Computed values

HSE06 run on KCdMnCl6 in C2/c finished: theoretical Eg^dir = 1.95 eV
r²SCAN+rVV10 run on NpTlNa2Br8 in P2/m finished: density of states at the Fermi level with spin-orbit coupling = 0.10 per eV per atom
r2SCAN run on MoY2Ba3O9 in Immm finished: ΔHf = -3.17 eV/atom
r2SCAN run on CuPt4La2Si3 in P-4m2 finished: elastic shear modulus = 39.3 GPa, elastic modulus (E) = 108 GPa, lateral contraction ratio ν = 0.38, crystallographic density Dx = 10.9 g/cc, B = 150 GPa, AU = 3.2
r²SCAN+U run on PuCa2LiO6 in P21/c finished: ΔHf = -2.81 eV/atom
r2SCAN run on Mg2La3 in I4/mmm finished: elastic tensor component C11 = 47.4 GPa, elastic tensor component C12 = 21.4 GPa, elastic tensor component C13 = 24.6 GPa, elastic tensor component C33 = 38.7 GPa, elastic tensor component C44 = 33.6 GPa, elastic tensor component C66 = 32.0 GPa
r²SCAN+U run on TaCrGaO6 in P42nm finished: Ta 5d electron count per atom (filled states) = 2.2, occupied Ta 5d band centre relative to the VBM = -4.37 eV, O 2p electron count per atom (filled states) = 4.9, occupied O 2p band centre relative to the VBM = -3.11 eV
r2SCAN run on Ag2PdBa5O in Cmc21 finished: Ba 5d partial density of states at the Fermi level per eV per Ba atom = 0.55, Pd 4d partial density of states at the Fermi level per eV per Pd atom = 0.038, Ag 4d partial density of states at the Fermi level per eV per Ag atom = 0.013, O 2p partial density of states at the Fermi level per eV per O atom = 0.048
r2SCAN run on ScCsF4 in Cmcm finished: theoretical Eg^dir = 6.81 eV
r²SCAN shifted to the HSE06 gap run on RbZn4SbO7 in P63mc finished: long-wavelength refractive index = 1.92, electronic dielectric constant = 3.68, n(589 nm) = 1.98, long-wavelength birefringence = 0.009, Δn at 589 nm = 0.012, Abbe value = 14
HSE06 run on K3CsBr4 in Cmmm finished: theoretical Eg^dir = 5.51 eV, theoretical band gap with SOC = 5.35 eV, theoretical Eg^dir (with SOC) = 5.35 eV
r2SCAN run on CrFe14Ga in Cmmm finished: saturation magnetic polarisation Js = 2.04 T, Fermi-level spin polarization = -38 %